We ran PET-MAD-S 1.6 (machine-learned potential) on As5 Ga1 In6 P2 (R3m, No. 160) and found that its C44 is 23.86 GPa, its polycrystalline Poisson's ratio ν (Hill average) is 0.300, its H_V (empirical estimate) is 4.102 GPa, its v_L (polycrystal) is 4.247 km/s, its v_t (polycrystal) is 2.268 km/s and its θ_D from the mean sound velocity is 251.9 K.
We ran CHGNet 0.3.0 (machine-learned potential) on Li2 Mo1 O6 Ti1 (R3, No. 146) and found that its C44 is 12.13 GPa, its polycrystalline Poisson's ratio ν (Hill average) is 0.342, its v_L (polycrystal) is 5.096 km/s, its v_t (polycrystal) is 2.500 km/s and its θ_D from the mean sound velocity is 376.1 K.